With r²SCAN, we obtain for orthorhombic Ga2PdCa3 (Pnma) a states at the Fermi level of 0.64 per eV per atom.

Calculations on tetragonal SnAl2Rh5Y2 (P4/mbm) with r²SCAN yield a states at the Fermi level of 0.15 per eV per atom.

With r2SCAN+U, we obtain for CrAmTeO6 (P-31c) a distance to the next valence band of its spin of 0.00 eV.

Calculations on hexagonal Ga2RhCa6 (P-62m) with r²SCAN yield a colour CIELAB (L*) of 84, a colour CIELAB (a*) of -2, a colour CIELAB (b*) of 11 and a colour CIELAB (C*) of 11.

Calculations on cubic PdNa2H6 (Fm-3m) with r²SCAN yield a nearest neighbours (Pd–H) of 1.62 Å and a nearest neighbours (Na–H) of 2.58 Å.

Calculations on PtB2S4O16 (P-1) with r2SCAN+rVV10 yield a field gradient Vzz (B) of 0.174 ×10²¹ V/m², a field gradient's asymmetry (B) of 0.58, a quadrupole coupling size (B) of 0.171 MHz and a highest NQR line (B) of 0.090 MHz.

With r2SCAN+U, we obtain for Gd2CrSbO7 (Imma) a sizes of spin moments (with spin-orbit coupling, Gd) of 6.81 μB, a sizes of spin moments (with spin-orbit coupling, Cr) of 2.49 μB and a net spin moment (with spin-orbit coupling) of 9.97 μB per formula unit.

With r2SCAN+rVV10, we obtain for triclinic C9H24Cl2N2O (P-1) a hole mass (at 18° from a) of 7.5 m_e and a hole mass (at 19° from the normal to the ac plane) of 15 m_e.